{"formula": "Si solute at the (11-21)[1-100] STGB in hcp Ru", "case": "substituting for Ru, 2.39 solute atoms per nm²", "xc": "r2SCAN", "remark": "the solute changed the boundary's structure", "shortest Si–Ru interatomic distance [Å]": 2.41, "net atomic charge of the Si solute from Bader analysis [e]": 0.53, "normal expansion relative to the clean grain boundary [Å]": -0.03}
{"formula": "Si substituting for Al at the Σ7 (321)[-111] symmetric tilt grain boundary in CsCl-type RuAl", "case": "3.0 solute atoms per nm²", "xc": "r2SCAN", "shortest Si–Ru interatomic distance [Å]": 2.35, "shortest Si–Al interatomic distance [Å]": 2.72, "net atomic charge of the Si solute from Bader analysis [e]": 0.75, "normal expansion relative to the clean grain boundary [Å]": -0.05}